Simulation summary

| Formula | Space group | Method | Remark | Magnetization M [μB/atom] |
|---|---|---|---|---|
| Al9Mg4KSi9O36 | P1 | r2SCAN | - | 0.00 |
| kesterite ZnAg2SiSe4 | - | HSE06 | - | 0.00 |
| VTi5C3 | C2/m | r2SCAN | the magnetic order is undecided | 0.03 |
| SiAs2Se4 | Cm | rev-vdW-DF2 | - | 0.00 |
| InCdON | Pca2_1 | r2SCAN | - | 0.00 |
| Bi23YGe2O40 | P1 | r2SCANh | - | 0.00 |
| TiTm2O5 | Cmcm | r2SCAN | 4f moments left out | 0.00 |
| Ti2PbSrO6 | Amm2 | r2SCAN | - | 0.00 |
| Ag3PTe4 | Pmn2_1 | r2SCAN+rVV10 | - | 0.00 |
| SrGe2O5 | Cmce | HSE06 | - | 0.00 |
| GaNaGeSe4 | I-4 | r2SCAN+rVV10 | - | 0.00 |
| Zr2HfSe6 | P-3m1 | r2SCAN+rVV10 | - | 0.00 |
| AlTmSi | Cmcm | r2SCAN | 4f moments left out | 0.00 |
| Mn4AgLi23Cl32 | C2/m | r2SCAN+U | the magnetic order is undecided | 0.00 |
| TaCd15O8Te8 | P1 | r2SCAN | - | 0.00 |
| ordered Hg0.25Zn0.75O | Pmn2_1 | r2SCAN | - | 0.00 |
| cubic SrSnO3 | Pm-3m | HSE06 | - | 0.00 |
| Cu7LiGe8O8N8 | Cm | r2SCANh | - | 0.00 |
| PtV | P4/mmm | r2SCAN | - | 0.00 |
| Pd3NiCaO8 | R-3m | r2SCAN+U | - | 0.00 |
| Al10Pd2La | Fmmm | r2SCAN | - | 0.00 |
| MnTaGe | P-62m | r2SCAN | the magnetic order is undecided | 0.27 |
| Al5O3N3 | Pmm2 | r2SCAN | - | 0.00 |
| Fe3HoGe2 | Pnma | r2SCAN | 4f moments left out | 1.28 |
| K2TeBr2Cl4 | I4/m | r2SCAN+rVV10 | - | 0.00 |
| SnHf | P2_13 | r2SCAN | - | 0.00 |
| β-lead orthovanadate | - | r2SCAN | - | 0.00 |
| TmAgS2 | I41md | HSE06 | 4f moments left out | 0.00 |
| Bi3CeS6 | P2_1/m | r2SCAN+rVV10 | the magnetic order is undecided | 0.00 |
| lead titanate (PbTiO3) | Amm2 | r2SCAN+rVV10 | - | 0.00 |
| Pd2AgF5 | C2/m | r2SCAN | - | 0.00 |
| Pr3AsBr3 | I4_132 | r2SCAN+rVV10 | 4f moments left out | 0.00 |